Calculated properties

metal-ferroelectric-metal stack of (001)-oriented P4mm KNbO3 and V(001) electrodes at zero bias, 17-cation-layer film, NbO2 termination, bcc-V strained to the film lattice, abrupt monodomain model by spin-polarized r2SCAN+rVV10 on geometries relaxed without spin (remark: the same calculation in HSE06 missed its lab check; the electrode is strained by up to 5.8%; sensitive to spin; carriers spilled into the film in r2SCAN+rVV10, so barriers and fields reflect a pinned band edge, not the interface) => electron barrier (interface that the polarization points away from) 0.37 eV, electron barrier (interface that the polarization points toward) -0.26 eV, hole barrier (interface that the polarization points away from) 1.61 eV, hole barrier (interface that the polarization points toward) 2.24 eV
ferroelectric Pca2_1 HfO2(001) film sandwiched between W-terminated WN(0001) electrodes under short-circuit conditions, 8 cation layers, mismatch taken up by straining the NiAs-type WN, abrupt interfaces, no domain walls, P = 0 taken at cubic fluorite by r2SCAN+rVV10 (remark: the same calculation in HSE06 missed its lab check; the electrode is strained by up to 6.7%) => electron barrier (interface that the polarization points away from) 1.64 eV, electron barrier (interface that the polarization points toward) 2.05 eV, hole barrier (interface that the polarization points away from) 3.34 eV, hole barrier (interface that the polarization points toward) 2.93 eV
short-circuited metal-ferroelectric-metal capacitor of P4mm BaTiO3(001) with SrO-terminated SrRuO3(001) as the metal, 25 cation layers, TiO2-terminated, cubic perovskite SrRuO3 strained to match the film, abrupt interfaces, single domain by r2SCAN+rVV10 (remark: the same calculation in HSE06 missed its lab check; a band edge is near the Fermi level in r2SCAN+rVV10, so carriers may spill into the film) => electron barrier (interface that the polarization points away from) 1.16 eV, electron barrier (interface that the polarization points toward) 0.25 eV, hole barrier (interface that the polarization points away from) 1.05 eV, hole barrier (interface that the polarization points toward) 1.96 eV
a shorted capacitor of polar (Pca21) Hf0.5Zr0.5O2 (001) between CoSi2(110) electrodes, 8 cation planes thick, ordered alloy, fluorite-type CoSi2 strained to fit the film, abrupt single-domain model, polarization counted from cubic fluorite by r2SCAN+rVV10 (remark: the same calculation in HSE06 missed its lab check) => electron barrier (interface that the polarization points away from) 1.65 eV, electron barrier (interface that the polarization points toward) 1.76 eV, hole barrier (interface that the polarization points away from) 3.00 eV, hole barrier (interface that the polarization points toward) 2.89 eV
wurtzite GaN(0001) thin film sandwiched between MoSi2(110) electrodes under short-circuit conditions, 8 cation planes thick, tetragonal MoSi2 strained to fit the film, single domain by PBEsol with a finer k-mesh on r2SCAN+rVV10 geometries (remark: the same calculation in HSE06 missed its lab check; the electrode is strained by up to 5.8%; an electrode reconstructed; an interface reacted; in GaN, electron barriers came out too high and hole barriers too low) => electron barrier (interface that the polarization points away from) 0.51 eV, electron barrier (interface that the polarization points toward) 1.07 eV, hole barrier (interface that the polarization points away from) 1.39 eV, hole barrier (interface that the polarization points toward) 0.82 eV
a shorted capacitor of tetragonal (P4mm) KNbO3 (001) between Ir-ended IrAl(001) electrodes, 17 cation planes thick, ending in KO, CsCl-type IrAl strained to fit the film, abrupt single-domain model by r2SCAN+rVV10 (remark: the same calculation in HSE06 missed its lab check; the electrode is strained by up to 6.1%; sensitive to the k-mesh; carriers spilled into the film in r2SCAN+rVV10, so barriers and fields reflect a pinned band edge, not the interface) => electron barrier (interface that the polarization points away from) 0.51 eV, electron barrier (interface that the polarization points toward) -0.30 eV, hole barrier (interface that the polarization points away from) 1.47 eV, hole barrier (interface that the polarization points toward) 2.27 eV
metal-ferroelectric-metal stack of (001)-oriented P4mm PbTiO3 and Pt(001) electrodes at zero bias, 17 cation layers, TiO2-terminated, -2% biaxial strain, fcc Pt strained to match the film, abrupt interfaces, single domain by r2SCAN+rVV10 (remark: the same calculation in HSE06 missed its lab check) => electron barrier (interface that the polarization points away from) 1.24 eV, electron barrier (interface that the polarization points toward) 1.46 eV, hole barrier (interface that the polarization points away from) 0.86 eV, hole barrier (interface that the polarization points toward) 0.64 eV
metal-ferroelectric-metal stack of (001)-oriented P4mm BaTiO3 and Pt(001) electrodes at zero bias, 13 cation planes thick, ending in BaO, fcc Pt strained to fit the film, abrupt single-domain model by TASK on r2SCAN+rVV10 geometries (remark: the same calculation in HSE06 missed its lab check) => electron barrier (interface that the polarization points away from) 0.76 eV, electron barrier (interface that the polarization points toward) 1.23 eV, hole barrier (interface that the polarization points away from) 1.88 eV, hole barrier (interface that the polarization points toward) 1.40 eV
short-circuited metal-ferroelectric-metal capacitor of P4mm PbTiO3(001) with SrO-terminated SrRuO3(001) as the metal, 17 cation layers, TiO2-terminated, cubic perovskite SrRuO3 strained to match the film, abrupt interfaces, single domain by LDA on r2SCAN+rVV10 geometries (remark: the same calculation in HSE06 missed its lab check; sensitive to spin; carriers spilled into the film in r2SCAN+rVV10, so barriers and fields reflect a pinned band edge, not the interface) => electron barrier (interface that the polarization points away from) 1.08 eV, electron barrier (interface that the polarization points toward) -0.18 eV, hole barrier (interface that the polarization points away from) 0.44 eV, hole barrier (interface that the polarization points toward) 1.70 eV
ferroelectric Pca2_1 ZrO2(001) film sandwiched between Hf-terminated HfN(111) electrodes under short-circuit conditions, 8 cation layers thick, HfN (NaCl structure) strained to the film's in-plane lattice, single-domain state, abrupt interfaces, polarization zero at cubic fluorite by r2SCAN+rVV10 (remark: the same calculation in HSE06 missed its lab check; a band edge is near the Fermi level in r2SCAN+rVV10, so carriers may spill into the film) => electron barrier (interface that the polarization points away from) 0.91 eV, electron barrier (interface that the polarization points toward) 0.17 eV, hole barrier (interface that the polarization points away from) 3.52 eV, hole barrier (interface that the polarization points toward) 4.25 eV
shorted metal-ferroelectric-metal structure of Pca2_1 Hf0.5Zr0.5O2(001) with W(111) as top and bottom electrodes, 8 cation layers thick, ordered alloy, bcc W strained to match the film, abrupt interfaces, single domain, polarization referenced to cubic fluorite by RPBE on r2SCAN+rVV10 geometries (remark: the same calculation in HSE06 missed its lab check; the electrode is strained by up to 6.7%) => electron barrier (interface that the polarization points away from) 1.37 eV, electron barrier (interface that the polarization points toward) 1.97 eV, hole barrier (interface that the polarization points away from) 2.81 eV, hole barrier (interface that the polarization points toward) 2.21 eV
w-Al0.67Sc0.33N(0001) capacitor (Cu(111) electrodes, shorted, V = 0), MFM stack with abrupt interfaces, single-domain FE of 8 cation layers, lower-fraction cation in ordered zigzag chains, FCC copper strained to the FE lattice by LDA on r2SCAN+rVV10 geometries (remark: the same calculation in HSE06 missed its lab check) => electron barrier (interface that the polarization points away from) 1.35 eV, electron barrier (interface that the polarization points toward) 1.06 eV, hole barrier (interface that the polarization points away from) 1.35 eV, hole barrier (interface that the polarization points toward) 1.65 eV
shorted metal-ferroelectric-metal structure of Pca2_1 HfO2(001) with Rh(111) as top and bottom electrodes, single-domain slab with 8 cation planes, fcc rhodium strained to fit it, atomically abrupt interfaces, polarization measured from the cubic fluorite structure by PBEsol on r2SCAN+rVV10 geometries (remark: the same calculation in HSE06 missed its lab check; the electrode is strained by up to 5.8%) => electron barrier (interface that the polarization points away from) 2.24 eV, electron barrier (interface that the polarization points toward) 2.62 eV, hole barrier (interface that the polarization points away from) 2.18 eV, hole barrier (interface that the polarization points toward) 1.81 eV
wurtzite GaN(0001) thin film sandwiched between NiAl(110) electrodes under short-circuit conditions, single-domain film of 8 cation layers, abrupt interfaces, CsCl-type NiAl coherently strained to the film by LDA on r2SCAN+rVV10 geometries (remark: the same calculation in HSE06 missed its lab check; a band edge is near the Fermi level in r2SCAN+rVV10, so carriers may spill into the film; in GaN, electron barriers came out too high and hole barriers too low) => electron barrier (interface that the polarization points away from) 0.16 eV, electron barrier (interface that the polarization points toward) 0.92 eV, hole barrier (interface that the polarization points away from) 1.80 eV, hole barrier (interface that the polarization points toward) 1.04 eV
NiSi2(111)/Pca2_1-HfO2(111)/NiSi2(111) junction in short circuit with Si termination of both electrodes, tFE = 6 cation layers, NiSi2 (fluorite type) strained to match the FE, single domain, abrupt electrode/FE interfaces, P = 0 for cubic fluorite by RPBE on r2SCAN+rVV10 geometries (remark: the same calculation in HSE06 missed its lab check; the electrode is strained by up to 6.5%) => electron barrier (interface that the polarization points away from) 1.17 eV, electron barrier (interface that the polarization points toward) 1.60 eV, hole barrier (interface that the polarization points away from) 3.42 eV, hole barrier (interface that the polarization points toward) 2.98 eV
metal-ferroelectric-metal stack of (001)-oriented P4mm KNbO3 and Pt(001) electrodes at zero bias, 17 cation planes thick, ending in KO, fcc Pt strained to fit the film, abrupt single-domain model by LDA on r2SCAN+rVV10 geometries (remark: the same calculation in HSE06 missed its lab check; a band edge may be pinned at the Fermi level) => electron barrier (interface that the polarization points away from) 0.97 eV, electron barrier (interface that the polarization points toward) 0.21 eV, hole barrier (interface that the polarization points away from) 0.55 eV, hole barrier (interface that the polarization points toward) 1.31 eV